Simulation summary

At the r2SCAN-D4/SMD//B3LYP-D4 with no outer waters level, the aqueous conversion of [HfBr(OH)3(H2O)2] (distorted octahedral, singlet) to [HfBr(OH)3(H2O)3] (pentagonal bipyramidal, singlet) (any H2O consumed or released counted as liquid water) (remark: not checked against measurements) shows a standard Gibbs energy change at 25 °C of 25.6 kJ/mol.
At the PBE0-D3(BJ)/SMD//B3LYP-D4 with no outer waters level, the aqueous conversion of [Hf(HPO4)(H2O)6]²⁺ (dodecahedral, singlet, ligand bound by 2 phosphoryl O, protonated at phosphoryl O) to [Hf(H2PO4)(OH)(H2O)5]²⁺ (pentagonal bipyramidal, singlet, ligand bound by 1 phosphoryl O, protonated at phosphoryl O ×2) (balanced by liquid water; ligand, in any protonation state: phosphate) (remark: not checked against measurements) shows a standard Gibbs energy change at 25 °C of -3.8 kJ/mol.
According to r2SCAN-D4/SMD//B3LYP-D4 with no outer waters, the aqueous conversion of [Ba(C4H4O6)(H2O)7] (distorted bicapped square antiprismatic, singlet, ligand bound by 2 alcohol OH and 1 carboxyl O, protonated at coordinated alcohol O ×2) to [Ba(C4H4O6)(H2O)5] (dodecahedral, singlet, ligand bound by 2 alcohol OH and 1 carboxyl O, protonated at coordinated alcohol O ×2) (balanced by liquid water; ligand, in any protonation state: L-tartrate) (remark: not checked against measurements) has a standard Gibbs energy change at 25 °C of -15.0 kJ/mol.
At the LC-ωPBE-D3(BJ)/SMD//B3LYP-D4 with no outer waters level, the aqueous conversion of [Hf(HPO4)(OH)2(H2O)3] (pentagonal bipyramidal, singlet, ligand bound by 2 phosphoryl O, protonated at phosphoryl O) to [Hf(HPO4)(OH)2(H2O)3] (octahedral, singlet, ligand bound by 1 phosphoryl O, protonated at phosphoryl O) (ligand, in any protonation state: phosphate) (remark: not checked against measurements) shows a standard Gibbs energy change at 25 °C of 5.3 kJ/mol.
At the PBE0-D3(BJ)/SMD//B3LYP-D4 with no outer waters level, the aqueous conversion of [Cu(C10H12N2O8)]²⁻ (distorted octahedral, doublet, ligand bound by 2 amine N and 4 carboxyl O) to [Cu(C10H12N2O8)(H2O)]²⁻ (square pyramidal, doublet, ligand bound by 2 amine N and 2 carboxyl O) (balanced by liquid water; ligand, in any protonation state: ethylenediaminetetraacetate) (remark: not checked against measurements) shows a standard Gibbs energy change at 25 °C of 22.6 kJ/mol.
At the ωB97M-V/SMD//B3LYP-D4 with no outer waters level, the aqueous conversion of [Pb(C3H2O4)(H2O)3] (distorted seesaw, singlet, ligand bound by 1 carboxyl O) to [Pb(C3H2O4)(H2O)] (trigonal pyramidal, singlet, ligand bound by 2 carboxyl O) (balanced by liquid water; ligand, in any protonation state: malonate) (remark: not checked against measurements) shows a standard Gibbs energy change at 25 °C of -13.7 kJ/mol.
According to LC-ωPBE-D3(BJ)/SMD//B3LYP-D4 with no outer waters, the aqueous conversion of [Cu(NH3)(H2O)4]²⁺ (square pyramidal, doublet) to [Cu(NH3)(H2O)3]²⁺ (square planar, doublet) (any H2O consumed or released counted as liquid water) (remark: not checked against measurements) has a standard Gibbs energy change at 25 °C of 13.3 kJ/mol.
According to ωB97M-V/SMD//B3LYP-D4 with no outer waters, the aqueous conversion of [Fe(C2H3O3)(H2O)4]²⁺ (octahedral, sextet, ligand bound by 1 alcohol O and 1 carboxyl O, protonated at carboxyl O) to [Fe(C2H3O3)(H2O)4]²⁺ (octahedral, sextet, ligand bound by 1 alcohol OH and 1 carboxyl O, protonated at coordinated alcohol O) (ligand, in any protonation state: glycolate) (remark: not checked against measurements) has a standard Gibbs energy change at 25 °C of 4.1 kJ/mol.
At the ωB97M-V/SMD//B3LYP-D4 with 12 explicit outer waters and a learned potential's vibrations level, the aqueous conversion of [Ga(C3H6NO2)(H2O)4]²⁺ (octahedral, singlet, ligand bound by 1 amine N and 1 carboxyl O) to [Ga(C3H7NO2)(OH)(H2O)4]²⁺ (octahedral, singlet, ligand bound by 1 carboxyl O, protonated at amine N) (balanced by liquid water; ligand, in any protonation state: L-alaninate) (remark: not checked against measurements; unsure by about 10 kJ/mol) shows a standard Gibbs energy change at 25 °C of 23.0 kJ/mol.
According to r2SCAN-D4/SMD//B3LYP-D4 with no outer waters, the aqueous conversion of [La(C6H4O2)(H2O)7]⁺ (capped square antiprismatic, singlet, ligand bound by 2 phenolic O) to [La(C6H4O2)(H2O)6]⁺ (dodecahedral, singlet, ligand bound by 2 phenolic O) (balanced by liquid water; ligand, in any protonation state: catecholate) (remark: not checked against measurements) has a standard Gibbs energy change at 25 °C of 4.2 kJ/mol.
At the LC-ωPBE-D3(BJ)/SMD//B3LYP-D4 with no outer waters level, the aqueous conversion of [WO2(C2HO4)(C2H2O4)(OH)(H2O)] (distorted octahedral, singlet, ligand bound by 2 carboxyl O, protonated at carboxyl O ×3) to [WO2(C2HO4)(C2H2O4)(OH)] (octahedral, singlet, ligand bound by 3 carboxyl O, protonated at carboxyl O ×3) (balanced by liquid water; ligand, in any protonation state: oxalate) (remark: not checked against measurements) shows a standard Gibbs energy change at 25 °C of -10.0 kJ/mol.
At the PBE0-D3(BJ)/SMD//B3LYP-D4 with no outer waters level, the aqueous conversion of [Mn(H2O)6]²⁺ (octahedral, sextet) to [Mn(H2O)7]²⁺ (capped trigonal prismatic, sextet) (any H2O consumed or released counted as liquid water) (remark: not checked against measurements) shows a standard Gibbs energy change at 25 °C of 20.6 kJ/mol.
At the LC-ωPBE-D3(BJ)/SMD//B3LYP-D4 with no outer waters level, the aqueous conversion of [Cu(C4H5NO4)(H2O)]⁻ (distorted T-shaped, singlet, ligand bound by 1 amine N and 1 carboxyl O) to [Cu(C4H5NO4)]⁻ (T-shaped, singlet, ligand bound by 1 amine N and 2 carboxyl O) (balanced by liquid water; ligand, in any protonation state: iminodiacetate) (remark: not checked against measurements) shows a standard Gibbs energy change at 25 °C of -4.4 kJ/mol.
According to r2SCAN-D4/SMD//B3LYP-D4 with no outer waters, the aqueous conversion of [Cu(C2H2O2S)(H2O)3] (square pyramidal, doublet, ligand bound by 1 carboxyl O and 1 thiol S) to [Cu(C2H2O2S)(H2O)2] (square planar, doublet, ligand bound by 1 carboxyl O and 1 thiol S) (balanced by liquid water; ligand, in any protonation state: thioglycolate) (remark: not checked against measurements) has a standard Gibbs energy change at 25 °C of -0.1 kJ/mol.
According to ωB97M-V/SMD//B3LYP-D4 with no outer waters, the aqueous conversion of [Ru(C6H15NO3)(H2O)3]³⁺ (octahedral, doublet, ligand bound by 2 alcohol OH and 1 amine N, protonated at alcohol O and coordinated alcohol O ×2) to [Ru(C6H15NO3)(H2O)4]³⁺ (octahedral, doublet, ligand bound by 1 alcohol OH and 1 amine N, protonated at alcohol O ×2 and coordinated alcohol O) (balanced by liquid water; ligand, in any protonation state: triethanolamine) (remark: not checked against measurements) has a standard Gibbs energy change at 25 °C of 24.9 kJ/mol.
According to ωB97M-V/SMD//B3LYP-D4 with no outer waters, the aqueous conversion of [Zn(C3H4N2)(H2O)5]²⁺ (octahedral, singlet, ligand bound by 1 ring N, protonated at ring N) to [Zn(C3H4N2)(H2O)4]²⁺ (trigonal bipyramidal, singlet, ligand bound by 1 ring N, protonated at ring N) (balanced by liquid water; ligand, in any protonation state: pyrazole) (remark: not checked against measurements) has a standard Gibbs energy change at 25 °C of 10.9 kJ/mol.
According to ωB97M-V/SMD//B3LYP-D4 with 12 explicit outer waters and a learned potential's vibrations, the aqueous conversion of [Zn(C2H3N3)2(H2O)4]²⁺ (octahedral, singlet, ligand bound by 2 ring N, protonated at ring N ×2) to [Zn(C2H3N3)2(H2O)3]²⁺ (trigonal bipyramidal, singlet, ligand bound by 2 ring N, protonated at ring N ×2) (balanced by liquid water; ligand, in any protonation state: 1,2,4-triazole) (remark: not checked against measurements; unsure by about 10 kJ/mol) has a standard Gibbs energy change at 25 °C of 13.0 kJ/mol.
According to r2SCAN-D4/SMD//B3LYP-D4 with no outer waters, the aqueous conversion of [WO2(C2O4)(OH)(H2O)]⁻ (distorted octahedral, singlet, ligand bound by 2 carboxyl O) to [WO2(C2O4)(OH)]⁻ (trigonal bipyramidal, singlet, ligand bound by 2 carboxyl O) (balanced by liquid water; ligand, in any protonation state: oxalate) (remark: not checked against measurements) has a standard Gibbs energy change at 25 °C of 8.7 kJ/mol.
According to ωB97M-V/SMD//B3LYP-D4 with no outer waters, the aqueous conversion of [VO(OH)3] (tetrahedral, singlet) to [VO(OH)3(H2O)] (trigonal bipyramidal, singlet) (any H2O consumed or released counted as liquid water) (remark: not checked against measurements) has a standard Gibbs energy change at 25 °C of 16.4 kJ/mol.
At the LC-ωPBE-D3(BJ)/SMD//B3LYP-D4 with no outer waters level, the aqueous conversion of [Ta(C6H4O2)2(OH)(H2O)2] (pentagonal bipyramidal, singlet, ligand bound by 4 phenolic O) to [Ta(C6H4O2)(C6H5O2)(OH)2(H2O)2] (pentagonal bipyramidal, singlet, ligand bound by 3 phenolic O, protonated at phenolic O) (balanced by liquid water; ligand, in any protonation state: catecholate) (remark: not checked against measurements) shows a standard Gibbs energy change at 25 °C of 16.8 kJ/mol.
At the ωB97M-V/SMD//B3LYP-D4 with no outer waters level, the aqueous conversion of [As(C6H4O2)(OH)4]⁻ (octahedral, singlet, ligand bound by 2 phenolic O) to [AsO2(C6H5O2)(OH)]⁻ (tetrahedral, singlet, ligand bound by 1 phenolic O, protonated at phenolic O) (balanced by liquid water; ligand, in any protonation state: catecholate) (remark: not checked against measurements) shows a standard Gibbs energy change at 25 °C of 13.8 kJ/mol.
At the LC-ωPBE-D3(BJ)/SMD//B3LYP-D4 with no outer waters level, the aqueous conversion of [La(C5H7O2)(H2O)7]²⁺ (tricapped trigonal prismatic, singlet, ligand bound by 2 carbonyl O) to [La(C5H7O2)(H2O)6]²⁺ (square antiprismatic, singlet, ligand bound by 2 carbonyl O) (balanced by liquid water; ligand, in any protonation state: acetylacetonate) (remark: not checked against measurements) shows a standard Gibbs energy change at 25 °C of -5.6 kJ/mol.
At the LC-ωPBE-D3(BJ)/SMD//B3LYP-D4 with no outer waters level, the aqueous conversion of [FeCl5(H2O)]²⁻ (octahedral, sextet) to [FeCl5]²⁻ (trigonal bipyramidal, sextet) (any H2O consumed or released counted as liquid water) (remark: not checked against measurements) shows a standard Gibbs energy change at 25 °C of -19.8 kJ/mol.
At the r2SCAN-D4/SMD//B3LYP-D4 with no outer waters level, the aqueous conversion of [Sn(C3H2O4)(OH)2(H2O)2] (octahedral, singlet, ligand bound by 2 carboxyl O) to [Sn(C3H3O4)(OH)3(H2O)2] (octahedral, singlet, ligand bound by 1 carboxyl O, protonated at carboxyl O) (balanced by liquid water; ligand, in any protonation state: malonate) (remark: not checked against measurements) shows a standard Gibbs energy change at 25 °C of 10.2 kJ/mol.